Computed values

rock salt Zn0.67Mg0.33O with uncompensated vacancies on 2.08% of the O sites, fully relaxed, single Zn32Mg16O47 SQS / r2SCAN+rVV10 / mean Zn charge state from Bader partitioning, positive for electron loss 1.28 e / mean Mg charge state from Bader partitioning, positive for electron loss 1.75 e / mean O charge state from Bader partitioning, positive for electron loss -1.47 e
bare (110) face of tungsten, reaction [C2H6N]* + HfCp2Cl2 → Cl* + [C2H6N]Hf(C5H5)2Cl (HfCp2Cl2 = dichlorobis(cyclopentadienyl)hafnium) at a full inhibitor layer of bis(dimethylamino)dimethylsilane (bound by SiMe2(NMe2)2 → SiC4H12N* + C2H6N*; 1.3 per nm²), surface cell area 1.48 nm², p = 10 Pa / transition-state theory on rev-vdW-DF2//r2SCAN+rVV10 (remark: not checked against measurements; from a constrained structure, not a true saddle; with estimated vibrations) / log10 of the site-normalised net rate (s⁻¹) at 150 °C, parallel reactions not considered -19.0 / log10 of the site-normalised net rate (s⁻¹) at 250 °C, parallel reactions not considered -15.8 / log10 of the site-normalised net rate (s⁻¹) at 350 °C, parallel reactions not considered -13.5
Fe adatom on Ni(111) / RPBE (remark: the same calculation in r2SCAN+rVV10 missed its lab check on metal adatoms) / adatom adsorption energy, E_ads = E(slab+atom) − E(slab) − E(atom) -3.460 eV
aqueous [TiO(C2H3O2)(OH)2(H2O)2]⁻, distorted octahedral, singlet, ligand bound by 1 carboxyl O; ligand, in any protonation state: acetate / B3LYP-D4/C-PCM with no outer waters / highest vibrational wavenumber in the harmonic approximation 3820 1/cm
gas-phase ion-pair formation e⁻ + In(C5Me5)Me → InMe⁺ + C5Me5⁻ + e⁻ / ωB97M-V//ωB97X-D3(BJ) (remark: not checked against measurements) / thermochemical threshold at 0 K 7.08 eV
clean TiN(100) surface, reaction Ru(PhEt)(Et-chd) → Ru(PhEt)* + Et-chd* (Ru(PhEt)(Et-chd) = (1-ethyl-1,4-cyclohexadiene)(ethylbenzene)ruthenium) at a full inhibitor layer of 3-hexyne (bound by hexyne → C6H9* + ½ H2; 2.8 per nm²), surface cell area 1.78 nm², p = 10 Pa / transition-state theory on r2SCAN+rVV10 (remark: not checked against measurements; from a constrained structure, not a true saddle; with estimated vibrations) / Arrhenius parameter Ea for the rate constant from the adsorbed state at 250 °C 3.99 eV / lg(A/s⁻¹) for the forward reaction of the adsorbed reactant, T = 250 °C 13.9 / log10 of the surface reaction rate constant relative to the adsorbed state, k in s⁻¹, T = 250 °C -24.5 / log10 of the fraction of impinging molecules that react at 250 °C -36.5
α-quartz silicon(IV) oxide, C_{i} center, total magnetization (μB): 1 for q = +1, 0 for q = 0 / r2SCAN (remark: one charge is never the lowest (negative U); the same atoms are lower as another defect; such values missed their lab check) / relaxation energy in charge state +1, from the equilibrium geometry of charge state 0 1.10 eV / Huang–Rhys S of the final charge state +1 after a vertical transition at the geometry of charge state 0 17 / effective vibrational energy ħΩ of the charge +1 state along the +1/0 configuration coordinate 53 meV / relaxation energy in charge state 0, from the equilibrium geometry of charge state +1 1.25 eV / Huang–Rhys S of the final charge state 0 after a vertical transition at the geometry of charge state +1 18 / effective vibrational energy ħΩ of the charge 0 state along the +1/0 configuration coordinate 60 meV
one lithium atom on an unsupported 1T-phase PtSe2 monolayer with one selenium vacancy on the upper side, saddle-point geometry for through-sheet diffusion / r2SCAN+rVV10 / Δz from the sheet mid-plane (positive upward) -0.53 Å / net Bader charge of Li 0.84 e / μ_Li (Hirshfeld) 0.01 μB / M_tot 1 μB / r_min(Li–Pt) 2.31 Å / r_min(Li–Se) 2.35 Å
interstitial O in amorphous InGaZnO4 of low density (5.24 g/cm³), at a site where it rests at charge 0 as a peroxide ion, with O bonded to In at 2.14 Å, In at 2.15 Å, and O bonded to Zn at 2.04 Å, In at 2.28 Å, Fermi level at the conduction band minimum, against ½O2 / r2SCAN (remark: a learned potential made the glass; not checked against measurements, and a related check on crystals missed; a single hole may be bound too weakly; one site in one model) / E^f (q = -1) -0.04 eV
monoclinic hafnium dioxide (P2_1/c), W_{Hf} center, charge -2, spin 1, about C1 symmetry, nucleus: W with 6 O at 2.03 to 2.36 Å, part of the defect and with the most spin / DD-PBE0 on HSE06 geometries (remark: transition-metal guests' couplings missed their lab check; this charge is never the stable one; much of the isotropic part may be the PAW potential's error; the PAW potential made test molecules' isotropic parts too large; the orbital term is left out, and may be large; the isotropic part lacks core polarization) / isotropic component of the ¹⁸³W hyperfine interaction -172 MHz
gaseous MoCl4(NMe2), name: tetrachloro(dimethylamido)molybdenum / ωB97X-D3(BJ) / Mo–Cl interatomic distance (central atom to ligand) 2.300 Å / interatomic distance d(Mo-N) 1.834 Å / minimum Cl-Mo-Cl angle 88 deg / maximum Cl-Mo-Cl angle 163 deg / min ∠Cl-Mo-N 98 deg / largest ∠Cl–Mo–N 101 deg
tetragonal (P42/nmc) ZrO2 with La on 6.25% of the cation sites, Ti on 3.12% of the cation sites and compensating vacancies on 1.56% of the O sites, stress-free, one quasi-random Zr29La2TiO63 cell / HSE06 (remark: not checked against measurements; the tetragonal cell is distorted, and is tetragonal only on average) / average high-frequency dielectric constant ε∞ 4.70
missing O atom near the interface of a Si4O5N2 film on Si(001), 1.9 Å into the amorphous Si4O5N2 from interface 1, total charge 0, reaction: among the atoms of Si-Si + H2O, a step that breaks Si-Si and O-H and forms Si-H and Si-H / RPBE (remark: one path at one site in one model; a more direct path may be much lower; not checked against measurements) / ETS − EIS 0.76 eV / activation energy for the reverse reaction, Ea,r 0.60 eV
Al(CH3C(O)CHC(O)CH3)I2 adsorbed at the Al/Sc-terminated (111) face of Al3Sc, acac: acetylacetonate / rev-vdW-DF2 / shortest adsorbate-surface Al-Al bond length 2.63 Å / closest Al(ads)–Sc(surf) contact 3.16 Å / closest O(ads)–Al(surf) contact 1.85 Å / closest O(ads)–Sc(surf) contact 2.12 Å / closest I(ads)–Sc(surf) contact 3.15 Å / Al–C bond length in the adsorbate 2.09 Å
anatase TiO2 with 1 Bi for Ti and 1 F for O in 8 formula units, lowest arrangement found, stress-free, space group P1, the ideal anatase cell's axes a ≤ b / PBEsol (remark: the same calculation in PBEsol on the r2SCAN+rVV10 structure missed its lab check; functionals give different space groups) / electronic contribution to the permittivity along a 6.04 / ε^∞_bb 6.64 / c-axis electronic dielectric constant 6.23
initially bare amorphous Al2O3, after adsorbing 5.4 HF per nm², 1.11 nm² cell / HSE06//r2SCAN+rVV10 (remark: a rebuilt layer, which a real surface needn't reach; one patch of a glass that a learned potential made; the slab may be too thin) / shift of the vacuum level from the unmodified surface, relative to the potential deep in the slab -0.91 eV
[WO(H2PO4)2(OH)2(H2O)] dissolved in water, distorted octahedral, singlet, ligand bound by 2 phosphoryl O, protonated at phosphoryl O ×4; ligand, in any protonation state: phosphate / B3LYP-D4/C-PCM with no outer waters / shortest bond length from W to the ligand's phosphoryl O 1.977 Å / longest bond length from W to the ligand's phosphoryl O 1.994 Å / W–O(oxo) bond distance 1.702 Å / W–O(hydroxo) bond length 1.888 Å / length of the W–O(aqua) bond 2.406 Å
zinc-blende gallium(III) antimonide (F-43m), O_{Sb} center / DD-RSH-CAM (remark: this method missed its lab check) / highest stable defect charge state 1 e
CHOH(ads) → COH(ads) + H(ads) on Al-terminated γ-TiAl(110) / optB88-vdW//rev-vdW-DF2 (remark: not checked against measurements) / reaction energy for separately adsorbed reactants and products -0.59 eV
ZrSiO4 (I41/amd), F on O's site / DD-RSH-CAM / shortest F–Si separation, defect charge +1 1.65 Å / displacement of F from the lattice site in charge state +1 0.18 Å / shortest F–Zr separation, defect charge -1 2.07 Å / displacement of F from the lattice site in charge state -1 0.16 Å
the gas-phase dissociative ionization e⁻ + PHF → PH⁺ + F + 2 e⁻ / r2SCAN-D4//ωB97X-D3(BJ) (remark: not checked against measurements) / thermochemical threshold at 0 K 15.06 eV
bare Ru(0001), reaction Ru(dmbd)(CO)3 → C9H9O3Ru* + H* (by C-H scission; Ru(dmbd)(CO)3 = tricarbonyl(2,3-dimethylbutadiene)ruthenium) at a full inhibitor layer of acetylacetone (enol) (bound by Hacac → C5H7O2* + ½ H2; 2.5 per nm²), 1.57 nm² cell / optB88-vdW//r2SCAN+rVV10 (remark: not checked against measurements; an unconfirmed saddle; its electronic state is in doubt) / TS energy relative to separated reactants 1.00 eV / Ea from the adsorbed state 1.94 eV / ETS(inhibited) − ETS(uninhibited), each at its best site 3.87 eV
solid Ru(cod)(C7H7F) (C7H7F has SMILES Cc1ccc(F)cc1), molecular crystal, space group P21/c, 4 formula units per primitive cell, an ordered model of a disordered crystal / rev-vdW-DF2 / dens. 1.751 g/cc / lattice parameter along the unique axis 8.295 Å
TiOsGe (Ima2), r²SCAN meta-GGA geometry, axes labelled b, a, c from longest to shortest / HSE06 + Boltzmann transport with a constant mean free path (remark: not checked against measurements) / three-axis-averaged transverse orbital Δρ/ρ(0) at Bℓ = 100 T nm (ℓ the mean free path) 1.7 % / three-axis-averaged transverse orbital Δρ/ρ(0) at Bℓ = 1000 T nm (ℓ the mean free path) 59 % / ordinary (orbital) longitudinal magnetoresistance averaged over three axes at a field–mean-free-path product of 100 T nm 0.43 % / ordinary (orbital) longitudinal magnetoresistance averaged over three axes at a field–mean-free-path product of 1000 T nm 8.5 %